Calculated properties

[r2SCAN, averaged at 300 K] LuY(BO3)2 (R-3): direction-averaged hole mass = 1.80 m0
[r2SCAN meta-GGA] lanthanum diiodide (#139): ρ(300 K) for 8 nm × 8 nm wire from r2SCAN = 59.5 μΩ cm
[HSE06 hybrid DFT] NbRb2O3F (#8): computed lowest direct bandgap = 4.23 eV
[GGA-PBE] RuLaSi (#109): enthalpy of formation = -0.60 eV/atom
[r2SCAN meta-GGA] BiSb2Te (#166): magnetic moment per atom = 0.00 μB/atom
[r2SCAN meta-GGA] Be2Ru (#227): computed energy gap = 0.00 eV; vs experiment: Be2Ru (phase not stated): band gap = 0 eV (a metal, no gap)
[HSE06+D3] HgHCO3 (#2): mean atomic volume = 13.4 Å³ per atom
[r2SCAN meta-GGA] Bi2Ag2Ba (#129): rms Fermi velocity = 7.54 10⁵ m/s, middle plasma frequency divided by the lowest = 3.0
[r2SCAN meta-GGA] CsCoRuAs2 (I-4m2): ρ_calc = 6.35 g/cm^3, energy above the lowest-energy combination of other phases = -30 meV atom⁻¹, energy of cohesion = 3.95 eV/atom, density of states at the Fermi level = 0.16 per eV per atom
[HSE06 hybrid DFT] Nb2O4IBr (Pm): computed lowest direct bandgap = 1.85 eV
[r2SCAN meta-GGA] BiCd2Li (#123): ρ_calc = 7.97 g/cm^3, energy above the lowest-energy combination of other phases = 95 meV atom⁻¹, energy of cohesion = 1.66 eV/atom, density of states at the Fermi level = 0.30 per eV per atom
[GGA-PBEsol] Pd2ScLu (#225), wavelength: 633, thickness: 10: chroma C* = 21, solar absorptance αs (flat surface) = 38 %, visible light transmittance of a film 10 nm thick = 51 %, hyperbolic window width ΔE = 0.00 eV, reflectance difference between polarizations at 633 nm = 0 points, average 400–700 nm optical absorption per particle volume for a small spherical nanoparticle in water = 32.2 μm² per μm³
[HSE06 hybrid DFT] lanthanum oxytelluride (#139): computed lowest direct bandgap = 3.06 eV
[r2SCAN meta-GGA] Ga2Zn2Na (#139): mean atomic volume = 18.8 Å³ per atom
[r2SCAN meta-GGA] CuKSe (#194): lightest principal electron mass = 0.10 m0, largest principal value of the conduction-band effective mass tensor = 0.46 m0, electron effective mass for density of states calculations = 0.16 m0, interband spacing to the next-higher band at the electron band edge = 0.95 eV, closest approach in energy of the next band to the lowest conduction band in the vicinity of the CBM = 0.82 eV, hole effective mass in the lightest direction = 0.34 m0
[r2SCAN meta-GGA] dilithium cyanamide (#166): ρ_calc = 1.70 g/cm^3, energy above the lowest-energy combination of other phases = 8 meV atom⁻¹, energy of cohesion = 4.83 eV/atom; vs experiment: Li2CN2 (tetragonal, I4/mmm): density = 1.51 g/cm³